Simulation summary

Compound & Case & Functional & Remark & Binding energy (positive if bound) relative to interstitial H 4.3 Å into the amorphous Si4O5N2 (Fermi level at the VBM of Si) [eV] & Binding energy (positive if bound) relative to interstitial H 4.3 Å into the amorphous Si4O5N2 (Fermi level at mid-gap of Si) [eV] & Binding energy (positive if bound) relative to interstitial H 4.3 Å into the amorphous Si4O5N2 (Fermi level at the CBM of Si) [eV] \\
\hline
hydrogen–oxygen-vacancy complex in the vicinity of the Si(001)–Si$_{4}$O$_{5}$N$_{2}$ interface & within non-crystalline Si$_{4}$O$_{5}$N$_{2}$, 1.5 Å from interface no. 1 & DFT-HSE06 & one site in one model; the passivant doesn't stay bonded at the defect; not checked against measurements & 0.89 & 0.89 & 0.75 \\